{"compound": "low-density non-crystalline InGaZnO4 (mass density 5.24 g/cm³)", "system": "O atom (neighbours Ga at 1.87 Å (which has 4 O), In at 2.02 Å (4 O), Zn at 2.17 Å (4 O); 1.84 Å from the defect) at an O vacancy (charge +2; the missing O was bonded to 1 In, 2 Ga and 1 Zn; nearest metals Ga at 1.9 Å, Ga at 2.0 Å, Zn at 2.1 Å, In at 2.5 Å and Zn at 3.7 Å), spectrum broadened by 1 eV, photon energies calibrated using the experimental ZnO peak", "method": "r2SCAN with a full core hole", "remark": "not checked against measurements; a learned potential made the glass; includes a lasting rearrangement of the glass", "cross section at the 1st of 3 maxima in the O K-edge NEXAFS spectrum [Mb]": 0.93, "cross section at the 2nd of 3 maxima in the O K-edge NEXAFS [Mb]": 0.69, "oxygen K-edge X-ray absorption cross section at peak 3 of 3 [Mb]": 0.39}